{"formula": "galena (PbS)", "case": "-1.5% (111) biaxial strain", "xc": "r2SCAN", "energy relative to the unstrained structure [meV atom⁻¹]": 3.288, "average in-plane normal stress (+ tensile, − compressive) [GPa]": -1.304}
{"formula": "zinc-blende ZnS", "case": "(001)-plane biaxial strain: +2%, cell clamped out of plane", "xc": "PBEsol", "energy relative to the unstrained structure [meV atom⁻¹]": 6.176}
{"formula": "B1 PbTe", "case": "+1% (001) biaxial strain", "xc": "PBEsol", "energy relative to the unstrained structure [meV atom⁻¹]": 2.575, "average in-plane normal stress (+ tensile, − compressive) [GPa]": 1.214}
{"formula": "Ir", "case": "+1.5% (001) biaxial strain", "xc": "GFN1-xTB (tight binding)", "energy relative to the unstrained structure [meV atom⁻¹]": 8.879, "average in-plane normal stress (+ tensile, − compressive) [GPa]": 5.383}
{"formula": "SnGeSSe", "sg": "R3m", "case": "+3% biaxial strain in the (0001) plane, other dimensions held", "xc": "optB88-vdW", "energy relative to the unstrained structure [meV atom⁻¹]": 14.73, "average in-plane normal stress (+ tensile, − compressive) [GPa]": 3.080}
{"formula": "white tin (Sn)", "case": "+2% (001) biaxial strain", "xc": "PET-MAD-S 1.6 (machine-learned potential)", "energy relative to the unstrained structure [meV atom⁻¹]": 6.526, "average in-plane normal stress (+ tensile, − compressive) [GPa]": 1.820}
{"formula": "B1 MgS", "case": "uniaxially strained by +3% along [110]", "xc": "r2SCAN", "energy relative to the unstrained structure [meV atom⁻¹]": 6.537, "uniaxial normal stress (compression negative) [GPa]": 3.902}
{"formula": "rutile SnO2", "sg": "P42/mnm", "case": "-1.5% biaxial strain in the (001) plane, other dimensions held", "xc": "MACE-MPA-0 (machine-learned potential)", "energy relative to the unstrained structure [meV atom⁻¹]": 6.612, "average in-plane normal stress (+ tensile, − compressive) [GPa]": -5.883}
{"formula": "face-centered cubic Ti", "case": "-0.8% (111) biaxial strain", "xc": "GFN1-xTB (tight binding)", "energy relative to the unstrained structure [meV atom⁻¹]": 1.097, "average in-plane normal stress (+ tensile, − compressive) [GPa]": -2.088}
{"formula": "tetragonal GaAlSb2", "sg": "P-4m2", "case": "+2.4% (001) biaxial strain", "xc": "PBEsol+D3(BJ)", "energy relative to the unstrained structure [meV atom⁻¹]": 8.069, "average in-plane normal stress (+ tensile, − compressive) [GPa]": 1.864}
{"formula": "cubic BAs", "case": "uniaxially strained by +1.6% along [001]", "xc": "GFN1-xTB (tight binding)", "energy relative to the unstrained structure [meV atom⁻¹]": 2.588, "uniaxial normal stress (compression negative) [GPa]": 3.978}
{"formula": "wurtzite CdS", "case": "+1.5% (0001) biaxial strain", "xc": "PBE+D3(BJ)", "energy relative to the unstrained structure [meV atom⁻¹]": 3.089, "average in-plane normal stress (+ tensile, − compressive) [GPa]": 1.353}
{"formula": "ZnSe", "case": "+1% (001) biaxial strain", "xc": "MACE-MPA-0 (machine-learned potential)", "energy relative to the unstrained structure [meV atom⁻¹]": 0.997, "average in-plane normal stress (+ tensile, − compressive) [GPa]": 0.665}
{"formula": "zinc-blende SiGe", "case": "-1.6% (001) biaxial strain", "xc": "Tersoff (force field)", "energy relative to the unstrained structure [meV atom⁻¹]": 5.330, "average in-plane normal stress (+ tensile, − compressive) [GPa]": -2.544}
{"formula": "AlBPSb", "sg": "P3m1", "case": "+2.4% uniaxial strain along [0001], other dimensions held", "xc": "MACE-MPA-0 (machine-learned potential)", "energy relative to the unstrained structure [meV atom⁻¹]": 5.755, "uniaxial normal stress (compression negative) [GPa]": 3.750}
{"formula": "zinc-blende AlP", "sg": "F-43m", "case": "+2.25% shear strain between [001] and [110]", "xc": "PET-MAD-S 1.6+D3(BJ) (machine-learned potential)", "energy relative to the unstrained structure [meV atom⁻¹]": 2.138, "shear stress [GPa]": 1.474}
{"formula": "rock-salt NaF", "sg": "Fm-3m", "case": "+2% uniaxial strain along [111], other dimensions held", "xc": "PET-OMAD-S+D3(BJ) (machine-learned potential)", "energy relative to the unstrained structure [meV atom⁻¹]": 1.352, "uniaxial normal stress (compression negative) [GPa]": 1.765}
{"formula": "rhombohedral GaBAs2", "sg": "R3m", "case": "-0.75% (0001) biaxial strain", "xc": "PBE+D4", "energy relative to the unstrained structure [meV atom⁻¹]": 1.453, "average in-plane normal stress (+ tensile, − compressive) [GPa]": -1.602}
{"formula": "antiperovskite K3AuO", "case": "-1% (001) biaxial strain", "xc": "r2SCAN", "energy relative to the unstrained structure [meV atom⁻¹]": 1.221, "average in-plane normal stress (+ tensile, − compressive) [GPa]": -0.577}
{"formula": "hcp Zn", "sg": "P6_3/mmc", "case": "(11-20)-plane biaxial strain: +4.5%, cell clamped out of plane", "xc": "PBEsol", "remark": "doubtful", "energy relative to the unstrained structure [meV atom⁻¹]": 32.28}
{"formula": "Al", "case": "+1.6% (111) biaxial strain", "xc": "EAM (force field)", "energy relative to the unstrained structure [meV atom⁻¹]": 3.310, "average in-plane normal stress (+ tensile, − compressive) [GPa]": 2.011}
{"formula": "hexagonal Ti2AlN", "sg": "P6_3/mmc", "case": "-1.2% (0001) biaxial strain", "xc": "PET-OMAD-S (machine-learned potential)", "energy relative to the unstrained structure [meV atom⁻¹]": 3.486, "average in-plane normal stress (+ tensile, − compressive) [GPa]": -3.682}
{"formula": "tetragonal ScAlN2", "sg": "P-4m2", "case": "-0.8% (001) biaxial strain", "xc": "r²SCAN+rVV10", "energy relative to the unstrained structure [meV atom⁻¹]": 0.985, "average in-plane normal stress (+ tensile, − compressive) [GPa]": -1.598}
{"formula": "alpha-NaCoO2", "case": "(0001)-plane biaxial strain: +1%, cell clamped out of plane", "xc": "PET-OMAD-S (machine-learned potential)", "energy relative to the unstrained structure [meV atom⁻¹]": 2.389, "average in-plane normal stress (+ tensile, − compressive) [GPa]": 4.109}